Calculated properties

When MnAl2Pd9 (space group P-3m1) is calculated with PBEsol+SOC (remark: doubtful: it includes the strain energy of another functional's geometry), the energy of mixing ΔE_mix (reference states: MnPd3 and AlPd3, both in space group Pm-3m) is 1.187 meV/atom.